Simulation summary

Q: What does r2SCAN ΔSCF on r2SCAN+rVV10 geometries give for a surface Zn atom (bonded to 3 O, and to Cl of the adsorbate; 1.5 Å below the adsorbate-free surface's top heavy atom) beside intact adsorbed Cl2 on clean amorphous InGaZnO4 (at a coverage of 0.86/nm²) (remark: its lab check passed, but had no case like this; one small patch, and a learned potential made the glass; partly dissociated, with a bond stretched by over 18%; its calibration, in a metal, may not carry over; at best metastable, as a reacted form is lower)?
A: The core-level Zn 2p3/2 binding energy (from the vacuum level of the adsorbate-free surface, calibrated to one measured line) is 1027.51 eV.

Task: estimate the PBEsol ΔSCF on r2SCAN+rVV10 geometries result for a surface Zn atom (bonded to 3 O, and to N of the adsorbate; 0.2 Å above the adsorbate-free surface's top heavy atom) beside the adsorbed product of the step Hf(NMe2)3* → Hf(NMe2)2* + NMe2* (earlier: Hf(NMe2)4 dissociates at its bond to NMe2) on bare wurtzite ZnO(10-10) (coverage 0.75 per nm²) (remark: its lab check passed, but had no case like this; its calibration, in a metal, may not carry over; the product may have lower forms).
Answer: core-level Zn 2p3/2 binding energy (from the vacuum level of the adsorbate-free surface, calibrated to one measured line) 1026.80 eV

Task: estimate the HSE06 ΔSCF on r2SCAN+rVV10 geometries result for a Zn atom (in C2H5Zn; bonded to C, and to 3 O of the surface) of reacted ZnEt2 (split into C2H5Zn (on O) and C2H5 (on Al)) on amorphous Al2O3 with 7.2 OH per nm² (coverage 0.45 per nm²) (remark: its lab check passed, but had no case like this; one small patch, and a learned potential made the glass; the surface is metastable, as it has a lower form; its calibration, in a metal, may not carry over; other products may be lower).
Answer: core-level Zn 2p3/2 binding energy (from the vacuum level of the adsorbate-free surface, calibrated to one measured line) 1026.86 eV

Task: estimate the PBEsol ΔSCF on r2SCAN+rVV10 geometries result for a Zn atom (in C2H5Zn; bonded to C, and to 2 N of the surface) of the adsorbed product of the step N-H* + ZnEt2 → N-ZnEt* + C2H6 on β-Si3N4(0001) with 6.0 NH2 and 6.0 NH per nm² (coverage 0.67 per nm²) (remark: its lab check passed, but had no case like this; its calibration, in a metal, may not carry over; the product may have lower forms).
Answer: core-level Zn 2p3/2 binding energy (from the vacuum level of the adsorbate-free surface, calibrated to one measured line) 1025.26 eV

Task: estimate the PBEsol ΔSCF on r2SCAN+rVV10 geometries result for a Zn atom (in CH3Zn; bonded to C, and to 3 Ru of the surface) of reacted ZnMe2 (split into CH3Zn (on Ru) and CH3 (on Ru)) on uncovered (0001) face of ruthenium (at a coverage of 0.99/nm²) (remark: its lab check passed, but had no case like this; its calibration, in a metal, may not carry over; other products may be lower).
Answer: core-level Zn 2p3/2 binding energy (from the Fermi level, calibrated to one measured line) 1020.86 eV